Q: What does PBE give for Ga3Al3As5Sb in Cm, no. 8 (biaxially strained by +2% in the (001) plane, cell otherwise fixed)?
A: The calculated VBM–CBM gap is 0.2 eV.

Q: What does r2SCAN give for WSnSe4 in P3m1 (on the lattice of WSnS4)?
A: The calculated VBM–CBM gap is 0.0 eV.

Q: What does r2SCAN give for GeSi2O6 in C222, no. 21 (-2% uniaxial deformation along [001])?
A: The calculated VBM–CBM gap is 5.0 eV.

Task: estimate the LDA result for zinc blende SiGe (-0.5% equibiaxial strain in (001)).
Answer: calculated VBM–CBM gap 0.4 eV
In experiments on Si0.5Ge0.5 (alloy, amorphous), the optical gap is 1.45 eV (film, hydrogenated a-Si,Ge:H, about 50 at.% Ge, glow discharge, Tauc plot).